rev-vdW-DF2 gives N2H4 adsorbed on bare Ni(111) (coverage 1.20 per nm², intact) a shortest bond from adsorbate N to surface Ni of 2.02 Å.